{"formula": "paraelectric SbSI", "sg": "Pnma", "xc": "r2SCAN+D4 with independent particles and r2SCAN+D4's gap", "independent-particle electronic dielectric constant": 10.02, "spread of the absorption onset energy E_onset between polarisations [eV]": 0.12, "expt.": "SbSI (phase not stated): electronic permittivity = 10 (along c, 295 K)"}